First-principles data

According to scalar-relativistic r2SCAN, a two-atom system of uncharged He and Os in free space (lowest electronic state found, the interaction energy over the bare nuclei's repulsion) (remark: not checked against measurements; lacks spin-orbit coupling, which matters here) has a ratio of the interatomic potential to the unscreened nuclear Coulomb repulsion at 0.6 Å of 0.0387, a ratio of the interatomic potential to the unscreened nuclear Coulomb repulsion at 0.7 Å of 0.0262, a ratio of the interatomic potential to the unscreened nuclear Coulomb repulsion at 0.8 Å of 0.0178, a ratio of the interatomic potential to the unscreened nuclear Coulomb repulsion at 0.9 Å of 0.0121, a ratio of the interatomic potential to the unscreened nuclear Coulomb repulsion at 1 Å of 0.00804 and a ratio of the interatomic potential to the unscreened nuclear Coulomb repulsion at 1.1 Å of 0.00529.

At the ωB97M-V without VV10//ωB97X-D3(BJ) level, gaseous SnCl2(OH2) (name: aquadichlorotin) shows a permanent dipole moment (PDM) of 2.73 D.

According to r²SCAN, a Ga atom (bonded to 5 O; 3.02 Å from the defect) at interstitial H (charge +1; as a hydroxyl; nearest metals Ga at 2.3 Å, Ga at 2.4 Å, Ga at 2.4 Å, Ga at 2.8 Å and Ga at 3.0 Å) in amorphous form of Ga₂O₃ (remark: such values missed their lab check; a learned potential made the glass; the sign means little, as η is near 1) has a ⁷¹Ga C_Q of 15.3 MHz and a quadrupolar asymmetry of 0.97.

According to RPBE//rev-vdW-DF2, the reaction CH2CN* → CHCN* + H* on N/Ti-terminated TiN(100) has an intrinsic activation energy of the surface step, from the adsorbed reactant of 1.89 eV.

According to r2SCAN+rVV10, pseudomorphic silver on the bare (0001) surface of θ-phase TaN terminated by tantalum (3 monolayers) (remark: the slab's magnetism may be an artefact) has a WF of 4.34 eV, a shortest bond from the contact layer to a substrate Ta atom of 2.90 Å, a net Bader charge per atom of the first layer of -0.27 e, a layer-resolved Hirshfeld spin moment per atom of the top layer, absolute value of 0.00 μB and a first moment of the top layer's d-projected DOS relative to EF of -4.35 eV.

According to rev-vdW-DF2//r2SCAN+rVV10, the reaction RuO3(OH)* + H2 → (RuO3(OH)·H2)* (with its H-H bond parted) on AlN(0001), with NH2 on three in four of the top Al atoms and NH3 on the rest, carrying the product of N-H* + RuO4 → N-RuO3(OH)* (1.00 nm² cell) (remark: not checked against measurements; a higher saddle may lie on the way; the polar slab has an unscreened field; the reference surface relaxed to a lower form; the surface rearranged as it relaxed) has an apparent barrier (transition state vs. separated reactants) of 0.49 eV and a greatest barrier out of a local minimum on the reaction path of 0.51 eV.

According to r2SCAN-D4//ωB97X-D3(BJ), the gas-phase dissociative electron attachment e⁻ + Rh(OMe) → Rh⁻ + OCH3 (remark: not checked against measurements; an atom's spin-orbit lowering may be too small) has a thermodynamic threshold energy at 0 K of 1.51 eV.

At the HSE06 + Boltzmann transport with a constant mean free path level, ZrCuSiAs (space group P4/nmm) (r2SCAN structure) (remark: the same calculation in r2SCAN missed its lab check; so anisotropic that a polycrystal's value can lie far from the mean) shows a nH(295 K) from the magnitude of the mean Hall coefficient of 0.852 ×10²² cm⁻³ and a Hall mobility at 295 K divided by the mean free path in nm of 2.26 cm²/(V s).

At the r2SCAN+rVV10 level, antipolar orthorhombic (Pbca) ZrO2 with La on 12.5% of the cation sites, Ti on 6.25% of the cation sites and compensating vacancies on 3.12% of the O sites (stress-free, one quasi-random Zr26La4Ti2O62 cell) shows an average Bader charge per La atom of 2.15 e, an average Bader charge per Zr atom of 2.68 e, an average Bader charge per Ti atom of 2.31 e and an average Bader charge per O atom of -1.34 e.

At the ωB97M-V//r2SCAN+rVV10 level, AlMe3 adsorbed on GaN(10-10), with one NH2 on each top Ga and one H on each top N (coverage 1.01 per nm², intact) (remark: not checked against measurements; counts from the monomer, though the vapour can be largely dimers) shows an E_ads (negative for stable adsorption) of -1.57 eV.

According to r2SCAN+rVV10, an isolated slab with 6 metal-atom layers built from bulk P42/nmc ZrO₂ in the (110) orientation (indexed on a 3.6 × 3.6 × 5.2 Å cell, with 1 × (O replaced by NH) on each face per 26 Å² cell) (remark: not checked against measurements) has a bulk energy difference ΔE, parent phase minus monoclinic (P21/c) phase of 60.9 meV per cation.

At the r2SCAN+rVV10 level, HfCl4 adsorbed on a full inhibitor layer of (3-aminopropyl)triethoxysilane (bound by APTES + H* → SiC7H18NO2* + C2H6O; 1.4 per nm²) on amorphous SiO₂ surface with an OH density of 4.1 nm⁻² (1.45 nm² cell) (remark: one patch of a glass that a learned potential made; the slab has a lower form) shows a shortest Hf–O distance between the molecule and an inhibitor (Hf in the molecule, O in the inhibitor) of 2.29 Å, a Hf height of the precursor above the pristine layer's top heavy atom of 0.1 Å and a net Bader charge on the adsorbed molecule of -0.11 e.

According to ωB97X-D3(BJ), gaseous Cu(NMe2)2⁺ (singlet, cation of: bis(dimethylamido)copper) (remark: a ground state's spin is unsure) has a stockholder (Hirshfeld) charge on Cu of 0.44 e and a Hirshfeld charge q(NMe2) of each dimethylamido ligand of 0.28 e.

According to r²SCAN, a Zn atom (bonded to 4 O at 1.91 to 2.01 Å) (the higher in coupling of 2 such) in amorphous InGaZnO4 (cooled at 3 K/ps) (defect-free, quenched sample 8) (remark: such values missed their lab check; a learned potential made the glass) has a nuclear quadrupole coupling constant C_Q of ⁶⁷Zn of 16.9 MHz and a quadrupolar asymmetry of 0.84.

At the ωB97M-V//r2SCAN+rVV10 level, fluorinated wz-ZnO(101̄0) (11.9 F/nm²) with adsorbed H₂O₂ (coverage 0.75 per nm², intact) (remark: not checked against measurements; the surface is metastable, as it has a lower form) shows an E_ads (negative for stable adsorption) of -1.02 eV.

At the r2SCAN+rVV10 level, Zr-substituted Pbca HfO₂ (antipolar orthorhombic), Zr/(all cations) = 50% (stress-free, one quasi-random Hf16Zr16O64 cell) shows a smallest pseudocubic lattice constant of 5.012 Å, an intermediate axis length of the pseudocubic unit cell of 5.065 Å and a max(apc, bpc, cpc) of 5.239 Å.

According to r2SCAN-D4/SMD//B3LYP-D4, the aqueous cleavage of the Si-O bond of Si(CH2SiH3)(OH)2-OSiH3 (a cluster model of a low-k film or a silane's monolayer) by HF (3 further explicit waters, etchant at 1 mol/L, associative path) (remark: this method missed its lab check; the change with temperature is unreliable) has a lg(k/s⁻¹) per bond from Eyring theory at 80 °C and c(etchant) = 1 mol/L of 3.5.

At the PBEsol level, Al-doped rutile TiO₂ with 2 Al replacing Ti and 1 O vacancy per 16 formula units (lowest arrangement found, (100) film clamped to the lattice of RuO2, space group P1, the ideal rutile cell's axes) (remark: the same calculation in r2SCAN+rVV10 missed its lab check; the rutile cell can't hold a distortion that may lower it; the cell is polar, so this may be a frozen ferroelectric's response; r2SCAN+rVV10 missed a lab check of how strain shifts anatase's soft mode; undoped rutile TiO2 comes out much too soft) shows a polar soft-mode frequency ωSM along a of 54 cm^-1, a b-axis soft-mode frequency of 54 cm^-1, a polar soft-mode frequency ωSM along c of 80 cm^-1, a soft-mode dielectric strength normalised to the sum over all polar phonons (E ∥ a) of 0.16, a fraction of the b-axis ionic permittivity due to the soft mode of 0.16 and a soft-mode share of the c-axis lattice permittivity of 0.49.

According to HSE06-D3(BJ)//r2SCAN+rVV10, the reaction SiH4(g) + Cl* → H* + SiH3Cl(g) (exchange with a surface group; the two bonds swap partners) at a surface Si atom on chlorine-covered silicon (001) 2×1 surface (2.36 nm² cell) (remark: not checked against measurements) has an activation barrier from the adsorbed state of 1.53 eV, an apparent activation energy (TS relative to the separated reactants) of 1.36 eV and a reverse activation barrier measured from the adsorbed final state of 1.35 eV.

According to optB88-vdW//rev-vdW-DF2, Al(CH₃)Cl* → Al(CH₃)* + Cl* on Co(0001) (remark: this method puts whole depositions too far uphill) has a reaction energy with each species adsorbed separately of -0.21 eV.

According to B3LYP-D4/C-PCM, the first transition state in the aqueous oxidation of the Si-Ge bond of SiH2F-GeH3 (a cluster model of SiGe) by H2O2 (3 further explicit waters, etchant at 1 mol/L, multistep oxidation; at this point: Si-O forms and 2 H transfers) has a distance between the central Si and the leaving Ge of 2.413 Å, an abs(ν_imag) of 491 cm^-1, an internuclear distance of the nascent Si–O bond of 1.900 Å and an angle between the incoming and leaving groups at the reaction center of 86 °.

According to rev-vdW-DF2, Ti(C5Me5)(OMe)3 adsorbed on bare Cu(111) (coverage 0.67 per nm², intact) has a min. d(O–Cu), adsorbate O to surface Cu of 2.28 Å.

According to HSE06 on r2SCAN+rVV10 geometries, Pca2₁ Hf₀.₅Zr₀.₅O₂ ((111) film at -2% biaxial strain, one quasi-random Hf16Zr16O64 cell, lowest unconstrained path found for polarization reversal in 32 formula units) has a calculated energy band gap (at the transition state) of 5.82 eV.

At the r2SCAN-D4//PBE0-D3(BJ) level, the gas-phase reaction Hf(OiPr)4 → HfH(OiPr)3 + Me2CO (remark: not checked against measurements) shows an enthalpy of reaction at 298 K of 209.4 kJ/mol.